Mn4CoIr [P4/mmm]
functional: r2SCAN
bulk modulus B: 138 GPa

orthorhombic MnGa [Pmma]
functional: r2SCAN
bulk modulus B: 89 GPa

LiNbMoB6 [P63/mmc]
functional: r2SCAN
bulk modulus B: 259 GPa

rhombohedral Zr3O [R-3m]
functional: PBEsol
bulk modulus B: 142 GPa